Computed values

HLE16 gives PbSi5C6 (C222, #21) an electron effective mass of 0.40 electron masses. GGA-PBEsol gives AgInSnTe4 (I-4) an electron effective mass of 0.06 electron masses. GGA-PBEsol predicts that Ca2MgSe3 (Immm, #71) (remark: doubtful) has an electron effective mass of 0.39 electron masses. optB86b-vdW gives ordered CaTe0.2Se0.8 (Immm, #71) (remark: doubtful) an electron effective mass of 0.39 electron masses.